Task: estimate the PBE result for the (100) surface of cementite (Fe3C) (Pnma) (12.5 Å film).
Answer: density of states within about 0.2 eV of the Fermi level 0.834 states/eV per atom, spin polarisation near the Fermi level -30.23 % and largest spin moment on one atom 2.557 μB

Task: estimate the r2SCAN result for the (100) orthorhombic PtHfGe2 surface (Pmn21, orthorhombic) (5.8 Å thick layer) (remark: doubtful).
Answer: density of states within about 0.2 eV of the Fermi level 0.283 states/eV per atom

Q: What does r2SCAN give for the (010) orthorhombic Al4TaTi surface (Amm2, orthorhombic) (9.7 Å thick layer)?
A: The density of states within about 0.2 eV of the Fermi level is 0.482 states/eV per atom.

Q: What does r2SCAN+D3(BJ) give for Cu3Au-type Rh3Hf?
A: The density of states within about 0.2 eV of the Fermi level is 0.795 states/eV per atom and the mean Fermi velocity is 4.712 10⁵ m/s.

Task: estimate the WC result for the (100) surface of LaMnRuSi2 (I-4m2) (6.1 Å film).
Answer: density of states within about 0.2 eV of the Fermi level 0.615 states/eV per atom, spin polarisation near the Fermi level 2.32 % and largest spin moment on one atom 3.212 μB

Q: What does r2SCAN+D3(BJ) give for the (001) tetragonal AgMg2 surface (I4/mmm, tetragonal) (5.0 Å thick layer) (remark: doubtful: the k-mesh, or the interpolation on it, may be too coarse)?
A: The density of states within about 0.2 eV of the Fermi level is 0.421 states/eV per atom.

Q: What does RPBE give for the (10-10) rhombohedral IrMo surface (R-3m, rhombohedral) (6.3 Å thick layer)?
A: The density of states within about 0.2 eV of the Fermi level is 1.061 states/eV per atom.

Task: estimate the LDA (VWN) result for tetragonal ZnNaSb (P4/nmm, tetragonal).
Answer: density of states within about 0.2 eV of the Fermi level 0.133 states/eV per atom

Task: estimate the WC result for the (010) surface of lautite (CuAsS) (Pnma) (3.8 Å film).
Answer: density of states within about 0.2 eV of the Fermi level 0.161 states/eV per atom

Task: estimate the r2SCAN result for the (11-20) rhombohedral Al2Ru4NbTi surface (R-3m, rhombohedral) (8.6 Å thick layer).
Answer: density of states within about 0.2 eV of the Fermi level 0.510 states/eV per atom

Q: What does PBE give for L12 NiFe3?
A: The density of states within about 0.2 eV of the Fermi level is 1.371 states/eV per atom, the mean Fermi velocity is 2.516 10⁵ m/s, the spin polarisation near the Fermi level is 10.66 % and the largest spin moment on one atom is 1.982 μB.

Q: What does PBE+rVV10L give for the (10-10) Ru surface (9.3 Å thick layer)?
A: The density of states within about 0.2 eV of the Fermi level is 1.285 states/eV per atom.